Calculated properties

- BeCd3S2Se2 (R3m): PET-MAD-S 1.6 (machine-learned potential) volume 19.5 Å³/atom
- ordered Na1.75Li0.25O (P-43m, #215): PBEsol density 2.381 g/cm³, mean distance to the nearest neighbour 2.333 Å, lattice constant a 5.448 Å, mean distance from Li to its 4 nearest neighbours 2.281 Å, mean distance from Na to its 4 nearest neighbours 2.371 Å
- La2Au (Pnnm, #58), lattice fixed to that of La2Ir: BLYP density of states within about 0.4 eV of the Fermi level 1.703 states/eV per atom
- La2MnCoSi6 (Amm2, #38): BLYP (remark: doubtful: it includes the strain energy of another functional's geometry) energy of mixing from LaMnSi3 and LaCoSi3 in the I4mm structure -3.229 meV/atom